According to DFT-r2SCAN, LaNiIrGe₂ (P4/nmm, No. 129) has a calculated band gap in the presence of spin-orbit coupling of 0.00 eV.
At the DFT-r2SCAN level, Sc₄SnSbN (Cmcm, No. 63) shows a calculated band gap in the presence of spin-orbit coupling of 0.00 eV.
According to DFT-HSE06, ScPtP (P-62m, No. 189) has a calculated band gap in the presence of spin-orbit coupling of 0.00 eV.
According to r2SCAN+rVV10, La₂CuSb₄ (P-4m2, No. 115) has a calculated band gap in the presence of spin-orbit coupling of 0.00 eV.
According to DFT-HSE06, SrInN (P4/nmm) has a calculated band gap in the presence of spin-orbit coupling of 0.00 eV.
At the DFT-HSE06 level, Hg4Te3Se (Pmn21) shows a calculated band gap in the presence of spin-orbit coupling of 0.00 eV.
According to DFT-HSE06, CaYIr (F-43m, No. 216) has a calculated band gap in the presence of spin-orbit coupling of 0.09 eV.
At the DFT-r2SCAN level, BiCuRuO5 (C2/c) shows a calculated band gap in the presence of spin-orbit coupling of 0.00 eV.
At the DFT-HSE06 level, La₄ZnTe₃ (Cmmm, No. 65) shows a calculated band gap in the presence of spin-orbit coupling of 0.00 eV.
At the DFT-HSE06 level, BaCaAg2Bi2 (P-3m1) shows a calculated band gap in the presence of spin-orbit coupling of 0.00 eV.
According to r2SCAN+rVV10, KNp2S4 (P2/m) has a calculated band gap in the presence of spin-orbit coupling of 0.00 eV.
According to DFT-r2SCAN, LaScZrIr₂ (I-4m2, No. 119) has a calculated band gap in the presence of spin-orbit coupling of 0.00 eV.